With GGA-PBEsol, we obtain for a neutral He interstitial in tetragonal CaF8LiU (space group I-4) (33-atom cell, from the pure elements) a formation energy E_f of 0.41 eV. With HSE, we obtain for a neutral Na interstitial in NaGeP (space group R3m) (48-atom cell) a computed max. energy gap near EF of 1.127 eV and a computed E_LUMO − E_HOMO of 0.000 eV.